Simulation summary

## B–O bond cleavage in B(OH)2-OSi(OH)3 (a borosilicate glass cluster model) by HF2⁻ in aqueous solution, etchant at 1 mol/L, no additional explicit waters, associative path
r2SCAN-D4/SMD//B3LYP-D4 results
remark: this method missed its lab check; the change with temperature is unreliable; with so few waters the barrier may be far off
log10 of the Eyring rate constant per bond (s⁻¹) at 80 °C and 1 M etchant: 4.4

## a Ge vacancy near the interface of HfO2 on Ge(001), 0.5 Å into the Ge from interface 1, the upper (001) face of Ge against HfO2, at a site bonded to 2 Ge + 2 O
HISS results
remark: one site in one model; shallow levels aren't counted; includes a wider rearrangement of the stack
charge state of lowest formation energy with EF at the germanium valence band edge: 0.00 e
stable charge q with the Fermi energy at the bottom of the Ge conduction band: -1 e

## second transition state in the aqueous cleavage of the Si-Si bond of SiH(OH)-SiH2 in the ring SiH(OH)(SiH2)5 (a cluster model of amorphous silicon) by HF2⁻, 3 further explicit waters, etchant at 1 mol/L, associative path; at this point: Si-Si breaks
ωB97M-V/SMD//B3LYP-D4 results
Wiberg bond order between the central Si and the leaving Si: 0.17
intrinsic atomic orbital (IAO) charge on the Si center: 1.24 e
intrinsic atomic orbital (IAO) charge of the departing silicon: -0.33 e

## aqueous reaction of HF2⁻ and NH4⁺ with Si(NH2)(OH)2-N(SiH3)2 (a model cluster for Si3N4) that breaks the Si–N bond, associative mechanism, 3 additional explicit waters, preformed etchant complex at 1 mol/L
B3LYP-D4/C-PCM results
remark: this method missed its lab check; probably overstates the barrier, as another protonated group would leave first; ωB97M-V's Si-N barriers are far below those from measured etch rates
Gibbs energy change at 25 °C on going from the structure at the foot of the ωB97M-V barrier to the one at its top: 38.2 kJ/mol

## IrSi in Pnma, dissolved Ge, rich limits set by the pure elements or spontaneous vacancies, ignoring other compounds
r2SCAN results
remark: this method missed its lab check
Q (V_Si mechanism, equilibrium, Ir-rich, from the most stable site): 3.29 eV
equilibrium activation energy for diffusion by the Si vacancy mechanism, relative to its most stable site (Si-rich limit): 4.82 eV

## In-Ga-Zn oxide (amorphous, 2:3:1 metal atomic ratio), O atom (bonded to 2 In and 1 Ga; 3.74 Å from the defect) at an O vacancy (charge 0; the missing O was bonded to 1 In and 2 Ga; nearest metals Ga at 1.6 Å, In at 1.7 Å, Ga at 2.8 Å, Ga at 3.2 Å and Ga at 3.6 Å)
LAK on r2SCAN geometries results
remark: such values missed their lab check; a learned potential made the glass; includes a lasting rearrangement of the glass
C_Q(¹⁷O): 4.94 MHz

## O vacancy with added F near the interface of SiO2 on the polar faces of GaN, depth 1.4 Å in a-SiO2 from interface 2 with the N face (000-1) of GaN
HISS results
remark: one site in one model; a metastable level in HSE06; its depth differs with its charge; the same calculation in HSE06 missed its lab check
Fermi level position above the GaN VBM where the stable charge state changes between 0 and -1: 3.31 eV

## aluminum vacancy near the Al2O3/Al0.25Ga0.75N(0001) interface, 6.0 Å into the Al0.25Ga0.75N from interface 1 (Ga-face (0001) Al0.25Ga0.75N against Al2O3), site bonded to 4 N
HSE06 results
remark: one site in one model
total spin magnetisation in charge state 0: 3 μ_B
minimum N–N distance across the vacancy (q = 0): 3.42 angstrom
Hirshfeld spin moment of the N atom carrying the most spin, charge state 0: 0.62 μ_B

## wurtzite gallium mononitride, nearest-neighbor Be_Ga–Al_Ga pair, charge 0, spin 1/2, about Cs symmetry, nucleus: Ga with 4 N at 1.94 to 1.95 Å, 4.39 Å from the atom with the most spin, mean of 2 alike
HSE06 results
⁶⁹Ga quadrupole coupling constant: 1.96 MHz
EFG asymmetry parameter η: 0.36
site spin magnetisation (Voronoi-cell integration): 0.001 electrons
d-projected spin magnetization within the atom's PAW sphere: 0.001 electrons

## the gas-phase dissociative electron attachment e⁻ + ZrH(iPr)3 → Zr(iPr)3 + H⁻
B2GP-PLYP-D3(BJ)//ωB97X-D3(BJ) results
remark: not checked against measurements
thermochemical threshold Eth(0 K): 2.74 eV

## Ga-Zn-O in the amorphous phase (Ga:Zn at. ratio 5:1), O atom (bonded to 2 Ga and 1 Zn; 3.88 Å from the defect) at interstitial H (charge +1; as a hydroxyl; nearest metals Ga at 2.4 Å, Ga at 2.5 Å, Ga at 2.7 Å, Ga at 3.1 Å and Ga at 3.4 Å)
r2SCAN results
remark: such values missed their lab check; a learned potential made the glass; includes a lasting rearrangement of the glass
C_Q(¹⁷O): 5.89 MHz
EFG asymmetry parameter η: 0.82

## tungsten monocarbide in P-6m2, F bound to the W vacancy, fluorine with 2 W and 6 C in its coordination shell
r2SCAN results
closest F-W contact: 2.00 angstrom
closest F-C contact: 2.26 angstrom
off-centre distance of fluorine from the closest ideal tungsten site (vacated): 1.22 angstrom

## (10-10) α-quartz SiO2 bearing 7.6 vicinal OH groups per nm², etch step (*O)3Si(OH) + H2O(g) + H2O(g) → (*O)2Si(OH)2 + *OH + H2O(g) (H2O breaking the Si-O back bond, with a second H2O as the proton's relay), cell area 1.31 nm²
rev-vdW-DF2//r2SCAN+rVV10 results
remark: not checked against measurements
coadsorption energy E_coads of both reactant molecules (negative = bound): -1.21 eV
energy of the separated products relative to the separated reactants: 1.78 eV
ΔE on going from isolated reactants to isolated products at the preferred site among those tested: -0.05 eV
energy of reaction from infinitely separated reactants to surface-bound products prior to desorption: 1.01 eV

## In-Ga-O in the amorphous phase (In:Ga at. ratio 1:5), O atom (bonded to 1 In and 2 Ga; 2.48 Å from the defect) at interstitial H (charge -1; as a hydroxyl; nearest metals Ga at 2.3 Å, Ga at 2.5 Å, Ga at 2.6 Å, Ga at 2.7 Å and Ga at 2.7 Å)
r2SCAN results
remark: not checked against measurements; a learned potential made the glass; metals trap two of the electrons, and in HSE06 such forms are almost never as stable as charge +1; includes a lasting rearrangement of the glass; without the cell's charged background, about 0.2 eV higher per unit of positive charge; with the core hole its sign may differ
initial-state chemical shift of the O 1s binding energy from its mean in the defect-free film: -0.30 eV
initial-state contribution to the O 1s binding energy shift, referenced to the same atom with no defect present: -0.47 eV

## wurtzite ZnO doped with 8.33% Cd on the cation sites, (0001)-oriented film at +1% biaxial strain, single Zn44Cd4O48 special quasirandom structure, monodomain
PBEsol results
remark: not checked against measurements; the gap is narrow, which makes responses unsure
C11: 192 GPa
C12: 117 GPa
C13: 104 GPa
C33: 186 GPa
C44: 36 GPa

## pristine amorphous HfO2 surface, etch step CHF3(g) → CF2 (near the surface, with no covalent bond to it) + F (on 1 Hf) + H (on 1 O) (CHF3 breaking its C-F bond), 1.19 nm² supercell
r2SCAN+rVV10 results
remark: one patch of a glass that a learned potential made; other bonds change too
ZPE(TS) − ZPE(adsorbed state): -0.19 eV
zero-point vibrational energy correction to the TS energy, with separated reactants as the zero of energy: -0.17 eV